* an α-In2Se3-type monolayer of Al2SeTe2 (Te-Al-Se-Al-Te from the bottom), relaxed from a polar start, fourfold metal below and sixfold above: r2SCAN+rVV10 (remark: not checked against measurements) Al–Se distance at Al with 4 neighbours 2.32 angstrom, Al–Te distance at Al with 4 neighbours 2.64 angstrom, Al–Te distance at Al with 6 neighbours 2.70 angstrom, Al–Se distance at Al with 6 neighbours 2.77 angstrom